First-principles data

MACE-MPA-0 (machine-learned potential) run on IrCo₄ [I4/mmm, #139] finished: compression modulus = 224 GPa
PET-OMat-S (machine-learned potential) run on RuNiCu₃ [I4mm, #107] finished: compression modulus = 180 GPa
MACE-MPA-0 (machine-learned potential) run on Fe2Pt2Ni3 [I4/mmm] finished: compression modulus = 195 GPa
DFT (PBE) run on BaZn₂CTe [P3m1, #156] finished: compression modulus = 50 GPa
PET-MAD-S 1.6 (machine-learned potential) run on Bi₂O₂Se [I4/mmm, #139] finished: compression modulus = 82 GPa
DFT-LDA run on MoSn2 [P6222] finished: compression modulus = 146 GPa
DFT (PBE) run on Cs₂RbI₃ [I4/mmm, #139] finished: compression modulus = 9 GPa
PET-OMat-S (machine-learned potential) run on Pb2MgSeTe2 [P-3m1] finished: compression modulus = 42 GPa
DFT (PBE) run on Al₃Ag [Pm-3m, #221] finished: compression modulus = 81 GPa
SevenNet-l3i5 (machine-learned potential) run on PdNiCo2Sn4 [P-3m1] finished: compression modulus = 117 GPa
MACE-MPA-0 (machine-learned potential) run on BaSrNb2O6 [Fm-3m] finished: compression modulus = 163 GPa
MACE-MPA-0 (machine-learned potential) run on cubic diamond (C) finished: compression modulus = 359 GPa [experiment: bulk modulus 435 GPa (diamond)]